First-principles data

PBEsol+U+V run on Fe2Ga2S5 (P-3m1), element: Fe finished: average U value from linear response theory = 6.55 eV, average metal–ligand intersite Hubbard V from linear response = 0.45 eV, PBEsol+U+V d-orbital weight at the VBM = 11 %
PBEsol+U+V run on HgNiBr4 (#166), element: Ni finished: average U value from linear response theory = 6.22 eV, average metal–ligand intersite Hubbard V from linear response = 0.12 eV, PBEsol+U+V d-orbital weight at the VBM = 0.0 %
PBEsol+U+V run on double perovskite Ba2MgMoO6, element: Mo finished: average U value from linear response theory = 4.81 eV, average metal–ligand intersite Hubbard V from linear response = 1.63 eV, PBEsol+U+V d-orbital weight at the VBM = 0.0 %
PBEsol+U+V run on tetragonal perovskite KCrF3, element: Cr finished: average U value from linear response theory = 6.80 eV, average metal–ligand intersite Hubbard V from linear response = 1.41 eV, PBEsol+U+V d-orbital weight at the VBM = 69 %
PBEsol+U+V run on NiCr2Se2S2 (C2/m), element: Ni finished: average U value from linear response theory = 7.23 eV, average metal–ligand intersite Hubbard V from linear response = 0.44 eV, PBEsol+U+V d-orbital weight at the VBM = 7 %